Calculated properties

[r2SCAN] chalcopyrite BeGeAs2: electronic permittivity by r2SCAN = 11.08
[r²SCAN+U] Cd1 F6 Ni1 (R-3, rhombohedral): calculated least direct gap = 2.42 eV